Q: What does r2SCAN+rVV10 give for BaAgBiTe3 (P2_1/m, monoclinic)?
A: The dE_g/dP is 45.5 meV/GPa, the calculated derivative of the band gap with respect to ln V is -1.52 eV, the calculated logarithmic volume derivative of the minimum direct bandgap is -2.08 eV and the bulk modulus B is 33.4 GPa.

Task: estimate the r2SCAN+U result for ferrobustamite (Ca5FeSi6O18).
Answer: dE_g/dP 1.9 meV/GPa, calculated derivative of the band gap with respect to ln V -0.20 eV, calculated logarithmic volume derivative of the minimum direct bandgap -0.16 eV, d(log moment)/d(log volume) -0.01 and bulk modulus B 104 GPa

Task: estimate the DFT (r2SCAN) result for BaAlSi5O2N7 (P1, triclinic).
Answer: dE_g/dP 44.7 meV/GPa, calculated derivative of the band gap with respect to ln V -7.20 eV and bulk modulus B 161 GPa

Q: What does r2SCAN+rVV10 give for Rb4MgBr6 (R-3c)?
A: The dE_g/dP is 144 meV/GPa, the calculated derivative of the band gap with respect to ln V is -2.45 eV, the calculated logarithmic volume derivative of the minimum direct bandgap is -2.19 eV and the bulk modulus B is 17.0 GPa.

Task: estimate the DFT (r2SCAN) result for YCuS2 (Pnma, orthorhombic).
Answer: dE_g/dP -13.2 meV/GPa, calculated derivative of the band gap with respect to ln V 1.02 eV, calculated logarithmic volume derivative of the minimum direct bandgap 0.17 eV and bulk modulus B 77.0 GPa

Q: What does r2SCAN+U give for V6O7F5 (P1, triclinic)?
A: The dE_g/dP is -15.7 meV/GPa, the calculated derivative of the band gap with respect to ln V is 2.62 eV, the d(log moment)/d(log volume) is 0.07 and the bulk modulus B is 166 GPa.

Q: What does DFT (r2SCAN) give for pyrite-type NiS2?
A: The dE_g/dP is -27.9 meV/GPa, the calculated derivative of the band gap with respect to ln V is 2.62 eV, the calculated logarithmic volume derivative of the minimum direct bandgap is 2.15 eV, the d(log moment)/d(log volume) is 0.42 and the bulk modulus B is 93.8 GPa.
As measured, NiS2 (Pa-3) has a bulk modulus of 109 GPa (vaesite, linear P-V fit to 4 GPa, static compression).

Task: estimate the r2SCAN+rVV10 result for BaAu2SiS4 (I222, orthorhombic).
Answer: dE_g/dP -129 meV/GPa, calculated derivative of the band gap with respect to ln V 4.73 eV, calculated logarithmic volume derivative of the minimum direct bandgap 5.60 eV and bulk modulus B 36.7 GPa

Q: What does r2SCAN+U give for NiRhTeO6 (P42nm)?
A: The dE_g/dP is 0.9 meV/GPa, the calculated derivative of the band gap with respect to ln V is -0.18 eV, the calculated logarithmic volume derivative of the minimum direct bandgap is -0.92 eV, the d(log moment)/d(log volume) is 0.00 and the bulk modulus B is 210 GPa.

Task: estimate the DFT (r2SCAN) result for WSb2O6 (P2_1, monoclinic).
Answer: dE_g/dP -86.8 meV/GPa, calculated derivative of the band gap with respect to ln V 4.69 eV, calculated logarithmic volume derivative of the minimum direct bandgap 4.66 eV and bulk modulus B 54.0 GPa

Task: estimate the r2SCAN+rVV10 result for MgGeS3 (P21/c).
Answer: dE_g/dP -83.0 meV/GPa, calculated derivative of the band gap with respect to ln V 1.25 eV, calculated logarithmic volume derivative of the minimum direct bandgap 1.25 eV and bulk modulus B 15.1 GPa

Q: What does r2SCAN+rVV10 give for LaYS3 (P21/m)?
A: The dE_g/dP is -47.1 meV/GPa, the calculated derivative of the band gap with respect to ln V is 3.48 eV, the calculated logarithmic volume derivative of the minimum direct bandgap is 3.48 eV and the bulk modulus B is 73.9 GPa.

Q: What does r2SCAN+U give for Li2FeSiO4 (Pmn21)?
A: The dE_g/dP is 23.8 meV/GPa, the calculated derivative of the band gap with respect to ln V is -2.22 eV, the calculated logarithmic volume derivative of the minimum direct bandgap is -2.22 eV, the d(log moment)/d(log volume) is 0.03 and the bulk modulus B is 93.5 GPa.

Task: estimate the DFT (r2SCAN) result for Fe2VAl (Fm-3m).
Answer: dE_g/dP -4.0 meV/GPa, calculated derivative of the band gap with respect to ln V 0.96 eV, calculated logarithmic volume derivative of the minimum direct bandgap 0.83 eV and bulk modulus B 239 GPa

Task: estimate the DFT (r2SCAN) result for Na3Sr2SbO6 (C2/m).
Answer: dE_g/dP 69.5 meV/GPa, calculated derivative of the band gap with respect to ln V -4.39 eV, calculated logarithmic volume derivative of the minimum direct bandgap -4.61 eV and bulk modulus B 63.2 GPa

Q: What does DFT (r2SCAN) give for LaLuO3 (R-3, rhombohedral)?
A: The dE_g/dP is 0.0 meV/GPa, the calculated derivative of the band gap with respect to ln V is 0.00 eV and the bulk modulus B is 126 GPa.

Q: What does DFT (r2SCAN) give for HfZrO4 (I4_1md, tetragonal)?
A: The dE_g/dP is 14.4 meV/GPa, the calculated derivative of the band gap with respect to ln V is -3.12 eV, the calculated logarithmic volume derivative of the minimum direct bandgap is -3.12 eV and the bulk modulus B is 216 GPa.

Task: estimate the r2SCAN+rVV10 result for LaSe2F (Pm, monoclinic).
Answer: dE_g/dP -76.7 meV/GPa, calculated derivative of the band gap with respect to ln V 2.83 eV, calculated logarithmic volume derivative of the minimum direct bandgap 2.83 eV and bulk modulus B 36.9 GPa

Q: What does r2SCAN+rVV10 give for C12H14CaN8 (P2_1/c, monoclinic)?
A: The dE_g/dP is 29.8 meV/GPa, the calculated derivative of the band gap with respect to ln V is -0.50 eV, the calculated logarithmic volume derivative of the minimum direct bandgap is -0.36 eV and the bulk modulus B is 16.9 GPa.

Q: What does DFT (r2SCAN) give for La(SH)2Br (P21/m)?
A: The dE_g/dP is -38.6 meV/GPa, the calculated derivative of the band gap with respect to ln V is 1.11 eV, the calculated logarithmic volume derivative of the minimum direct bandgap is 1.11 eV and the bulk modulus B is 28.7 GPa.

Task: estimate the r2SCAN+rVV10 result for K2CeBr2Cl4 (C2/m, monoclinic).
Answer: dE_g/dP 11.7 meV/GPa, calculated derivative of the band gap with respect to ln V -0.16 eV, calculated logarithmic volume derivative of the minimum direct bandgap -0.17 eV and bulk modulus B 13.5 GPa

Task: estimate the r2SCAN+rVV10 result for Y2Se3 (Fddd, orthorhombic).
Answer: dE_g/dP -78.7 meV/GPa, calculated derivative of the band gap with respect to ln V 3.60 eV, calculated logarithmic volume derivative of the minimum direct bandgap 3.85 eV and bulk modulus B 45.7 GPa

Task: estimate the r2SCAN+U result for monoclinic Ce2Si2O7.
Answer: dE_g/dP 40.3 meV/GPa, calculated derivative of the band gap with respect to ln V -3.36 eV, calculated logarithmic volume derivative of the minimum direct bandgap -3.38 eV, d(log moment)/d(log volume) 0.05 and bulk modulus B 83.4 GPa

Task: estimate the DFT (r2SCAN) result for LiSr2NH2 (Pnma, orthorhombic).
Answer: dE_g/dP 16.7 meV/GPa, calculated derivative of the band gap with respect to ln V -0.52 eV, calculated logarithmic volume derivative of the minimum direct bandgap -1.50 eV and bulk modulus B 31.4 GPa